Computed values

| formula | case | functional | remark | areal density of contacts between oxygen in the film and zirconium in the electrode [per nm²] | smallest interatomic separation between film-side O and electrode-side Zr [Å] | mean separation of film O and electrode Zr atoms in contact across the interface [Å] | areal density of contacts between hafnium in the film and zirconium in the electrode [per nm²] | smallest interatomic separation between film-side Hf and electrode-side Zr [Å] | mean separation of film Hf and electrode Zr atoms in contact across the interface [Å] |
|---|---|---|---|---|---|---|---|---|---|
| ferroelectric o-phase (Pca21) HfO2 (001) layer between two grounded N-terminated ZrN (111) contacts | 8 cation planes thick, rock-salt ZrN strained to fit the film, abrupt single-domain model, polarization counted from cubic fluorite, at the interface that the polarization points away from | r2SCAN+rVV10 | not checked against measurements; the electrode is strained by up to 6.9%; an electrode reconstructed; the film reconstructed here | 7.6 | 2.13 | 2.15 | 11.5 | 3.27 | 3.73 |